Simulation summary

RPBE-D3//r²SCAN+rVV10 gives SiH2(NEt2)2 adsorbed on Si0.5Ge0.5(100)-(2×1), with one Cl on each dimer atom (coverage 0.41 per nm², intact) (remark: not checked against measurements; one random arrangement of the alloy) an E_ads (negative for stable adsorption) of -0.47 eV. r²SCAN ΔSCF gives a pair made of Si-site B and N-site C in beta-Si3N4 (space group P63/m) (charge +2, on the N site with 3 Si at 1.73 Å, atom: B with 3 N at 1.46 to 1.52 Å, part of the defect) (remark: such values missed their lab check, which had only other elements) a B 1s core-level binding energy shift relative to substitutional B on the Si site in charge state -1 of 1.62 eV, a B 1s initial-state CLS vs. B_Si (q = -1) of 1.59 eV and a B 1s XPS shift due to final-state effects (referenced to boron substituting for silicon in the -1 charge state) of 0.03 eV. RPA@PBEsol//r²SCAN+rVV10 predicts that the reaction HF(g) → HF(surface, split or whole) on previously adsorbate-free (10-10) face of AlN loaded with 6.5 HF per square nanometer (periodic surface cell, 0.93 nm² in area) (remark: not checked against measurements) has a cumulative average reaction energy up to this coverage, starting from zero of -3.48 eV. r²SCAN+rVV10//rev-vdW-DF2 predicts that the adsorbed TaF4 species on the N-terminated (10-11) facet of ε-phase TaN (remark: the same calculation in rev-vdW-DF2 missed its lab check on binding energies) has a harmonic-oscillator adsorption free energy at 10 Pa, 200 °C of -3.42 eV, a harmonic-oscillator adsorption free energy at 10 Pa, 300 °C of -3.12 eV and a harmonic-oscillator adsorption free energy at 10 Pa, 400 °C of -2.83 eV. r²SCAN+rVV10 gives wz-GaN with a cation-site Y concentration of 16.7% ((0001) film, equibiaxial strain -3%, one SQS realization, cell contents Ga40Y8N48) (remark: not checked against measurements) a low-frequency dielectric constant for E ⊥ c, clamped cell of 10.22 and a clamped static relative permittivity along the c axis of 11.72. DFT-r2SCAN gives polar orthorhombic (Pca21) HfO2 with Ca on 3.12% of the cation sites and compensating vacancies on 1.56% of the O sites ((001) film at -2% biaxial strain, one quasi-random Hf31CaO63 cell, single domain, axis 1 the long one and 3 along the polarization as counted from fluorite) (remark: not checked against measurements) a C44 of 96 GPa, a C55 of 97 GPa and a C66 of 141 GPa. DFT-r2SCAN predicts that Br bound to the Ni vacancy in NiAl intermetallic (space group Pm-3m) (Br coordination: 8 Al + 6 Ni) has a closest Br-Al contact of 2.63 Å, a closest Br-Ni contact of 2.95 Å and a Br–vacancy distance (vacancy on the nearest ideal Ni site) of 0.00 Å. scalar-relativistic ωB97M-V gives an isolated pair of neutral Kr and I atoms (lowest electronic state found, relative to the separate atoms) (remark: not checked against measurements) an E_int at R = 0.7 Å of 966.8 eV, an E_int at R = 0.8 Å of 590.5 eV, an E_int at R = 0.9 Å of 373.5 eV, an E_int at R = 1 Å of 247.0 eV, an E_int at R = 1.1 Å of 169.0 eV and an E_int at R = 1.2 Å of 117.9 eV. DFT-r2SCAN predicts that N-site Au in Ta2N (tantalum nitride) (space group P-31m) (most stable of the symmetry-inequivalent sites) has an Au Bader charge of -1.78 e, a μ(Au) of 0.0 μB, a trace of the relaxation volume tensor of 23.6 Å³, a closest Au-Ta contact of 2.51 Å and a closest Au-N contact of 3.16 Å. r²SCAN+rVV10 gives a free-standing (101) slab of polar orthorhombic (Pca21) Hf0.5Zr0.5O2 with 7 cation layers (polar axis along c, alternating Hf and Zr planes, clean surfaces) (remark: not checked against measurements) an average cation Bader charge in cation layer 7 (counted from the positive polar surface) of 2.59 e. r²SCAN+rVV10 with HSE06 band edges predicts that B in an interstitial position in GeAsSe (space group Pnna) (each chemical potential set to the energy per atom of the pure element) (remark: a lower state may be missing; the guest may have taken a host atom's site; not checked against measurements) has a formation energy (EF = Eg/2) of 2.09 eV and a lowest-formation-energy charge state at midgap of 1 e. harmonic transition-state theory on r²SCAN+rVV10//rev-vdW-DF2 predicts that the reaction SiH2Cl* → SiHCl* + H* on Si-terminated IrSi(011) (axes b < a < c) (remark: the same calculation in rev-vdW-DF2 missed its lab check on barriers) has a log10(kf/s⁻¹) at 200 °C of 10.8, a log10(kf/s⁻¹) at 300 °C of 11.2, a log10(kf/s⁻¹) at 400 °C of 11.6 and a log10 of the backward rate constant in site⁻¹ s⁻¹ at 300 °C and unit coverages of 7.7. transition-state theory on rev-vdW-DF2//r²SCAN+rVV10 (no better than guessing on published processes) gives the initial uptake of tricarbonyl(trimethylenemethane)ruthenium after the inhibitor aniline (100 Pa; a full layer wherever it stays) on bare Ru(0001) versus amorphous SiO2 with 4.1 OH per nm² (precursor at 10 Pa) (remark: this method missed its lab check on sticking probabilities; first steps on ideal surfaces, not a film's selectivity; one patch of a glass that a learned potential made; the reference surface relaxed to a lower form; the slab has a lower form; this approach missed its lab check on selectivity; uptake on Ru(0001) may be too high) a log10 of the ratio of the uptake rate on Ru(0001) to that on SiO2 at 150 °C of 8.7. transition-state theory on ωB97M-V//r²SCAN+rVV10 predicts that the reaction [C4H7O2]* + HfCl4 → Cl* + [C4H7O2]HfCl3 at a full inhibitor layer of butanoic acid (bound by nPrCOOH + OH* → C4H7O2* + H2O; 3.4 per nm²), less one molecule per cell, on amorphous SiO2 with 4.1 OH per nm² (1.45 nm² cell, gas at 10 Pa) (remark: not checked against measurements; a higher saddle may lie on the way; an unconfirmed saddle; one patch of a glass that a learned potential made; the separated products may be too high; the slab has a lower form; with estimated vibrations) has a log10 of the site-normalized net reaction rate in s⁻¹ at 150 °C, with competing channels neglected of -11.4, a log10 of the site-normalized net reaction rate in s⁻¹ at 250 °C, with competing channels neglected of -6.0 and a log10 of the site-normalized net reaction rate in s⁻¹ at 350 °C, with competing channels neglected of -2.9. PBE0-D3(BJ)//ωB97X-D3(BJ) gives the gas-phase dissociative electron attachment e⁻ + ZrF4(OMe2) → ZrF3(OMe2)⁻ + F (remark: not checked against measurements) a thermochemical threshold at 0 K of 6.26 eV. r²SCAN on PBEsol geometries gives randomly distributed H interstitials in RuAl intermetallic (space group Pm-3m) (defect-to-lattice-site ratio 6.1:100) a DOS at EF of 0.69 states/(eV atom). HSE06 (partly with r²SCAN force constants) + T-matrix and Boltzmann transport predicts that P on In's site in ZnInGaO4 (space group R3m) (ordered model, charge +2, no free-carrier scattering, 1e20 defects/cm³) (remark: the same calculation in r2SCAN missed its lab check on dopants that give free carriers; the defect's scattering is probably a little low; the real, disordered material conducts heat much less well) has a lattice thermal conductivity perpendicular to the c axis at 300 K of 21.8 W m⁻¹ K⁻¹ and a lattice contribution to the thermal conductivity in the c direction at 300 K of 16.2 W m⁻¹ K⁻¹. DFT-PBEsol predicts that the P21/c monoclinic phase of ZrO2 with Ge dopants occupying 12.5% of cation sites (0 GPa, Zr28Ge4O64 quasirandom supercell, single configuration) (remark: not checked against measurements) has an average ion-clamped dielectric constant ε∞ of 5.21. r²SCAN+rVV10//rev-vdW-DF2 predicts that cleavage of Al(C2H5)3Br* into Al(C2H5)2Br* and C2H5* on γ-TiAl(110) terminated by Al (remark: this method puts whole depositions too far uphill; the slab's lower magnetic state isn't used) has a reaction energy for separately adsorbed reactants and products of -0.56 eV. rev-vdW-DF2//r²SCAN+rVV10 gives the reaction Ru(EtCp)2 → C14H17Ru* + H* (by C-H scission; Ru(EtCp)2 = bis(ethylcyclopentadienyl)ruthenium) at a full inhibitor layer of butylphosphonic acid (bound by BuPO3H2 → PC4H10O3* + ½ H2; 5.4 per nm²), less one molecule per cell, on Cu(111) (clean surface) (1.48 nm² of surface per supercell) (remark: not checked against measurements; the inhibitors move aside, over an unknown barrier; the reference layer relaxed to a lower form) a reaction energy to the adsorbed products, relative to the separated reactants of 2.25 eV. r²SCAN+rVV10 predicts that the reaction Si-O + HBr → Si-Br + H-O of one molecule with one Si-O bond in amorphous phosphosilicate with a 1:8 phosphorus-to-silicon atom ratio (represented by Si32P4O74) (transition state for attack on a representative 1.62 Å Si–O bond, attacked Si coordinated by 4 O, leaving O by 2 Si at 148° to that bond) (remark: the glass is a bond-switching model) has a Bader charge on Si at the site of attack of 3.19 e, a partial charge (Bader) on the leaving O of -1.54 e, a net Bader charge on the reacting molecule's Br of -0.63 e and a q_Bader(transferred H) of 0.62 e. LC-ωPBE-D3(BJ)/SMD//B3LYP-D4 gives the cleavage of the Si–Si bond in the Si cluster model SiH2(OH)-SiF3 by aqueous F⁻ (3 additional explicit water molecules, 1 M etchant, associative mechanism) (remark: this method missed its lab check) a G_rel of the reactant complex (RC) at 25 °C, with the infinitely separated reactants set to zero of 22.1 kJ mol⁻¹, a first transition-state free energy referenced to the reactants at infinite separation (silicon–fluorine bond formation, 25 °C) of 36.3 kJ mol⁻¹, a free energy of intermediate 1 (adduct) at 25 °C with respect to the separated reactants of 10.3 kJ mol⁻¹, a Gibbs free energy of TS2 (Si–Si bond cleavage) relative to the separated reactants at 25 °C of 24.2 kJ mol⁻¹, a relative Gibbs energy ΔG of INT2 (bond cleaved, incoming group bound to the central atom, 25 °C, separated reactants as zero) of 23.5 kJ mol⁻¹ and a relative Gibbs energy of IM3 at 25 °C (bond broken, new group bound to the center, separated reactants = 0) of 30.0 kJ mol⁻¹. r²SCAN+rVV10 predicts that the reaction H(g) + H* → H2(g) (abstraction by a radical) at a surface In atom on hydrogen-terminated InN(0001) surface (fractional H surface coverage 0.75, slab supercell with 1.30 nm² surface area per side) has a ΔZPE of reaction (separated reactants → separated products) of 0.11 eV. optB88-vdW//rev-vdW-DF2 gives the reaction CH3N* → CH3* + N* on Al-terminated θ-CuAl2(001) (remark: the same calculation in rev-vdW-DF2 missed its lab check) an activation energy (Ea) relative to the adsorbed reactant state of 1.69 eV.